First-principles data

[rev-vdW-DF2//r²SCAN+rVV10] hydroxylated m-HfO2(-111) (2.3 terminal OH nm⁻², 2.3 bridging OH nm⁻²), reaction O-H* + O-SiCl3* → (O)2SiCl2* + HCl (later ligand exchange; following O-H* + SiCl4 → O-SiCl3* + HCl; the grafted Si is bonded to two O of the surface), periodic cell with a 1.31 nm² cross section (remark: not checked against measurements; other bonds change too): reaction energy (to the separated products) = 1.24 eV, reaction energy (to the adsorbed products, before desorption) = 0.84 eV, desorption energy of the gaseous product = 0.41 eV
[r²SCAN+rVV10] iPrOH adsorbed on fluorinated wurtzite ZnO(10-10), with 11.9 F per nm², 0.75 intact molecules per nm² (remark: the surface is metastable, as it has a lower form; a bond of the surface opens): net Bader charge on the adsorbate = 0.11 e, vacuum level shift on adsorption = -1.14 eV
[r²SCAN with HSE06 band edges] orthorhombic SrBi2Ta2O9 (Cmc21, no. 36), tungsten incorporated on the strontium sublattice, growth conditions chosen to minimise the dopant's formation energy, chemical potentials of -3.29 eV (W) and -5.01 eV (Sr) referenced to the elements (remark: not checked against measurements): formation energy with Fermi level at valence band top (charge +4) = -6.48 eV, formation energy with Fermi level at valence band top (charge +3) = -3.85 eV, formation energy with Fermi level at valence band top (charge +2) = -0.77 eV, formation energy with Fermi level at valence band top (charge +1) = 2.56 eV, formation energy with Fermi level at valence band top (charge 0) = 6.29 eV, formation energy with Fermi level in mid gap = 1.05 eV
[rev-vdW-DF2] CH3CH(CH3)NC(CH)NCH(CH3)CH3 adsorbed on Co/Si-terminated CoSi2(110): longest C-C bond length within the adsorbate = 1.52 Å, longest C-N bond length within the adsorbate = 1.54 Å
[DFT-HSE06] InAl3P4 (P-43m, no. 215), copper incorporated on the indium sublattice, ordered alloy (remark: a charge may not be stable; this method missed its lab check): highest stable charge = 1 e
[DFT-r2SCAN] hydrogen interstitial defect in a-In-Ti-O, In/Ti = 5/1, sample #4, 155 atoms (remark: a learned potential made the glass; not checked against measurements): mean energy over all O sites, relative to the most stable form found (charge +1) = 0.66 eV, standard deviation of the energy over all O sites (charge +1) = 0.32 eV
[r²SCAN+rVV10] α-cristobalite SiO2(101) with 4.9 single silanols per nm², gain peak (mostly the O-H stretch of weakly hydrogen-bonded OH bonded to Si; the lower in wavenumber of 2 such) in the infrared difference spectrum (after less before, reacting groups only, field normal to the surface, 20 cm-1 line width) of the step O-SiMe3* + [AlMe2(OiPr)]2 → O-Al2Me3(OiPr)2* + SiMe4 (earlier: SiMe3(NMe2) binds at O-H and loses NMe2 as HNMe2), 1.6 nm² cell (remark: not checked against measurements; the product may have lower forms): infrared intensity gained (per cell, as that of one line of the same height) = 73 km/mol
[DFT-r2SCAN] amorphous InZnO_x (In/Zn = 5/1), O atom (bonded to 3 In and 1 Zn; 3.36 Å from the defect) at an O vacancy with one H 2.8 Å away (charge -1; as H on metal; the missing O was bonded to 3 In; the metals nearest to the vacant site are In at 1.5 Å, In at 1.9 Å, In at 2.3 Å, In at 2.8 Å and In at 3.4 Å) (remark: such values missed their lab check; a learned potential made the glass; metals trap two of the electrons, and in HSE06 such forms are almost never as stable as charge +1; the sign means little, as η is near 1): quadrupole coupling C_Q of ¹⁷O = -2.17 MHz, field-gradient asymmetry η = 0.90
[G₀W₀@r²SCAN + r²SCAN+rVV10 relaxation energies] As2Se3 (C2/m), interstitial Si (remark: a lower state may be missing; not converged with the cell's size; not checked against measurements): transition level above valence band (+2/0) = 0.71 eV
[DD-PBE0 on HSE06 geometries] zinc-blende GaAs (F-43m), B on Ga's site next to Ga on As's site, charge +1, spin 1/2, about Cs symmetry, nucleus: As with 4 Ga at 2.44 to 2.47 Å, 4.04 Å from the atom with the most spin, mean of 2 alike (remark: probably depends on the cell's size): quadrupole coupling eQVzz/h of ⁷⁵As = 18.2 MHz, net spin on the atom (in its Voronoi cell) = 0.067 electrons
[LAK on r²SCAN geometries] amorphous GaZnO_x (Ga/Zn = 2/1), O atom (bonded to 1 Ga and 3 Zn; 3.66 Å from the defect) at interstitial H (charge -1; as H on metal; nearest metals Ga at 1.6 Å, Ga at 2.7 Å, Zn at 2.8 Å, Zn at 3.0 Å and Ga at 3.0 Å) (remark: such values missed their lab check; a learned potential made the glass; usually not the lowest form at this charge; includes a lasting rearrangement of the glass): quadrupole coupling C_Q of ¹⁷O = -2.17 MHz
[r²SCAN on HSE06 geometries] monoclinic ZrO2 (P21/c), C on O's site next to Mg on Zr's site, charge -1, spin 1/2, on the O site with 3 Zr at a mean 2.09 Å, about C1 symmetry, nucleus: Zr with 6 O at 2.05 to 2.29 Å and 1 C at 2.61 Å, 2.61 Å from the atom with the most spin (remark: this charge is never the stable one; the isotropic part is numerically unsure by about 3 MHz; the isotropic part lacks core polarization; in a test radical the isotropic part was over 25% off the all-electron value): isotropic ⁹¹Zr hyperfine coupling a = -57.4 MHz
[r²SCAN ΔSCF on HSE06 geometries] amorphous HfO2/amorphous InGa3Zn2O8 heterostructure, O atom (bonded to 2 Ga at 1.84 to 1.93 Å and 1 Hf at 2.14 Å; 3.2 Å from the defect's centre; 0.6 Å into the amorphous InGa3Zn2O8 from the interface) at a Ga vacancy with added H (charge -2; 3.0 Å into the amorphous InGa3Zn2O8 from the interface) in a stack (remark: atoms' shifts narrowly missed their lab check; one small model of the interface; includes a wider rearrangement of the stack; an unsure alignment): core-level O 1s binding-energy shift (relative to the mean line inside the amorphous InGa3Zn2O8 without the defect) = -0.38 eV
[DD-PBE0 on r²SCAN geometries] an extra Y atom in phosphosilicate glass with one P to eight Si, mean over cells' lowest sites (remark: not checked against measurements; the glass is a bond-switching model): transition level above valence band (+3/+1) = 4.29 eV, transition level above valence band (+1/0) = 7.26 eV
[PBEsol on r²SCAN geometries] WSi2 (I4/mmm, no. 139), interstitial beryllium diffusion (remark: not checked against measurements): migration barrier (along [001]) = 2.79 eV, upper bound on the migration barrier (in all three dimensions) = 3.16 eV
[HISS] an As vacancy near the interface of HfO2 on In-terminated InAs(001), 5.0 Å into the InAs from interface 1, the upper cation-terminated (001) face of InAs against HfO2, at a site bonded to 4 In (remark: one site in one model; shallow levels aren't counted): stable charge with the Fermi level at the VBM of InAs = 3 e, stable charge with the Fermi level at the CBM of InAs = 1 e
[DD-r²SCAN] beta-Si3N4 (P63/m, no. 176), aluminum–carbon complex (Al_Si–C_Si), ground-state structure at each charge state q (remark: the pair may not be bound; not checked against measurements): relaxation volume (charge -2, Fermi level at the valence band top) = 1.4 Å³, relaxation volume (charge -2, Fermi level at the conduction band bottom) = -3.1 Å³
[HSE06 on r²SCAN geometries] amorphous In-Ga-Zn-O (In:Ga:Zn = 1:2:1), Ga atom (bonded to 4 O at 1.80 to 1.92 Å) (the lower in coupling of 2 such), defect-free quenched configuration #5 (remark: such values missed their lab check; a learned potential made the glass): quadrupole coupling C_Q of ⁷¹Ga = -13.4 MHz
[rev-vdW-DF2] clean palladium (111) surface, ordered monolayer of the amine C18H39N (R-NH2 → RNH2*, R = octadecyl), molecular coverage 3.81 nm⁻², 1 per periodic cell (remark: this kind of calculation missed its lab check; r2SCAN+rVV10's magnetism here may be an artefact): monolayer thickness (from the uncoated surface's top atom to the molecules', not counting H) = 17.4 Å
[RPBE on rescaled rev-vdW-DF2 geometries] Ni-terminated δ-Ni2Si(100) slab with S in a subsurface interstitial position, axes b < a < c, 1.9 S atoms/nm², most stable site up to 2.15 Å deep (remark: the same calculation in rev-vdW-DF2 missed its lab check on pure metals; the clean slab may be magnetic; a host atom moved far off its site): absorption energy (S taken from gaseous H2S minus H2, negative if exothermic) = 1.59 eV
[DFT-r2SCAN] Co substituting for Ru at the coincidence interface of RuAl(110) with Ti-terminated TiN(111), substituting on the most compressed Ru site, one solute atom per 1.64 nm², matched at 13:21 surface cells, rotated by 11.3°, TiN strained by 1.7% and -1.2% (remark: not checked against measurements; an idealized interface, with no sites tried inside the TiN): segregation energy from a substitutional site in bulk RuAl (negative if bound) = -0.08 eV
[rev-vdW-DF2] solid C6H12BNO3 (SMILES C1C[N+]23CCO[B-]2(O1)OCC3), molecular crystal, space group Pca21, 4 formula units per primitive cell (remark: this method missed its lab check on differences between like compounds): change in zero-point energy on sublimation = -5.5 kJ/mol
[DFT-PBEsol] a single Au adatom on Pt(111) under 1.5% of biaxial tension: distance to the nearest Pt atom (at the easiest hop's saddle) = 2.59 Å, height above the clean surface's outermost atom (at the easiest hop's saddle) = 2.04 Å, Bader charge (at the easiest hop's saddle) = 0.00 e, magnitude of its Hirshfeld spin moment (at the easiest hop's saddle) = 0.00 μB
[RPBE] lone Re adatom on Mo(110) with 0.5 ML of O preadsorbed at threefold hollows in a (2×1) pattern, surface reactions not excluded (remark: the same calculation in r2SCAN+rVV10 missed its lab check; it reacts with the surface, and a lower structure may well be missing): binding energy against the free atom (positive if bound) = 4.26 eV